Calculated properties

[optB88-vdW on rev-vdW-DF2 geometries] bare Ti(0001) surface, ordered monolayer of the amine C6H7N (R-NH2 → RNH2*, R = phenyl), 2-molecule cell, 3.85 molecules/nm² (remark: this kind of calculation missed its lab check; r2SCAN+rVV10's magnetism here may be an artefact; such changes were mostly too negative; noisy by about 0.05 eV; not every molecule is bonded to the surface; a ring has leant over, and binds through its carbons; without spin, though the layer may be magnetic): change in work function after coating (Δφ) = -1.29 eV
[r2SCAN] non-crystalline In–Ga–Zn oxide with [In]:[Ga]:[Zn] = 10:1:1, O atom (bonded to 4 In at 2.11 to 2.18 Å), melt-quench model no. 6, without defects (remark: such values missed their lab check; a learned potential made the glass): ¹⁷O NMR quadrupolar coupling parameter C_Q = 2.03 MHz, quadrupolar asymmetry parameter η_Q = 0.83
[r2SCAN] amorphous In-Ga oxide (In:Ga = 1:2), O atom (bonded to 2 In and 1 Ga at 1.81 to 2.20 Å), defect-free, quenched sample 6 (remark: such values missed their lab check; a learned potential made the glass): ¹⁷O NMR quadrupolar coupling parameter C_Q = 5.55 MHz, quadrupolar asymmetry parameter η_Q = 0.13
[r²SCAN+rVV10 + spin-orbit coupling] Fe_i (within the layer) in free-standing single-layer InSe (remark: its charges may be different centres; such values missed their lab check): (2+/1+) level relative to the valence band maximum = -0.36 eV, (2+/1+) level's depth below the conduction band minimum = 2.41 eV, absolute (+2/+1) transition level (vacuum level = 0) = -6.60 eV
[HSE06 on r²SCAN geometries] amorphous In-Zn mixed oxide with a molar In-to-Zn ratio of 2:1, O atom (bonded to 2 In and 1 Zn at 1.93 to 2.14 Å), melt-quench model no. 3, without defects (remark: such values missed their lab check; a learned potential made the glass): ¹⁷O NMR quadrupolar coupling parameter C_Q = 5.16 MHz
[PBEsol ΔSCF on r²SCAN+rVV10 geometries] clean Co(0001) surface, surface Co atom (bonded to 9 Co, and to S of the adsorbate; 0.1 Å above the adsorbate-free surface's top heavy atom) beside intact adsorbed thiophene, adsorption density 1.19 nm⁻² (remark: its lab check passed, but had no case like this; its calibration, in a metal, may not carry over; at best metastable, as a reacted form is lower; about the mean of a spin-split line): BE(Co 2p3/2) relative to the Fermi edge with single-line experimental calibration = 778.24 eV
[DD-PBE0 on HSE06 geometries] monoclinic HfO2 (P21/c), C on O's site next to Ca on Hf's site, charge 0, spin 1, on the O site with 3 Hf at a mean 2.08 Å, about C1 symmetry, nucleus: O with 4 Hf at 2.10 to 2.28 Å, 2.57 Å from the atom with the most spin: ¹⁷O A_iso = -13.2 MHz, ¹⁷O dipolar hyperfine coupling T (A∥ = a_iso + 2T) = -3.11 MHz, e²qQ/h for ¹⁷O = -1.09 MHz, Voronoi spin population of the atom = 0.045 electrons
[r2SCAN] Σ7 (21-30)[0001] symmetric tilt grain boundary in hcp Ru, tension normal to the boundary at 0 K, lateral lattice fixed, 54-site bicrystal, minimum width 4.3 Å, boundary spacing 12 Å, 450 eV cutoff: ½(σ_xx + σ_yy) at peak σ_zz, z along the loading normal, tension positive = 16.7 GPa, shear stress on the boundary plane at the peak normal stress = 0.0 GPa